Computed values

Ag1 Mg1 Y2 in P4/mmm, No. 123
functional: PBEsol
heat of formation: -0.21 eV/atom

As3 Be2 P1 Sn2 in C2, No. 5
functional: mBJ
calculated minimum vertical band gap: 1.468 eV

Pb3Ga3Ge2SbO14 in P321
functional: PBEsol
heat of formation: -1.65 eV/atom

P1 Ti1 V1 in P-62m, No. 189
functional: PBEsol+DMFT
highest long-lived on-site d-electron moment in the paramagnetic (PM) phase: 0.519 μ_B
max. d-shell μ_inst: 1.925 μ_B
effective mass enhancement: 1.396

GeTe2 in P21/c, at 6 GPa
functional: HSE06+D3(BJ)
atomic volume: 25.3 Å3/atom

ScInN2 in R-3m
functional: PBEsol
Debye temperature from elastic constants: 593.6 K

BeZn2STe2 in P63mc, +3% biaxial strain in the (11-20) plane, other dimensions held
functional: HSE12s
calculated minimum vertical band gap: 1.283 eV

Al1 H5 Rb2 in P4/mmm, No. 123
functional: AFQMC
cohesive energy: 2.423 eV/atom

Cu1 Ga2 Ru1 in P4/mmm, No. 123
functional: r2SCAN
electronic density of states near the Fermi level (within about 0.2 eV): 0.427 states/eV per atom

In2 Rh2 Sn1 in P-3m1, No. 164
functional: r2SCAN
calculated electronic band gap: 0.00 eV

Zn2SnTe2Se2 in P2, at 2 GPa
functional: HISS
remark: doubtful: the k-points may have missed a band edge, or a crossing of bands
calculated electronic band gap: 0.92 eV

NiCN2 in R-3m, -4.5% biaxial strain in the (0001) plane, other dimensions held
functional: HSE06
remark: doubtful: two programs disagree under PBEsol
maximum site-projected spin moment: 1.612 μ_B
strain energy Es: 33.93 meV/atom
average of the two in-plane principal stresses (tension taken as positive): -13.24 GPa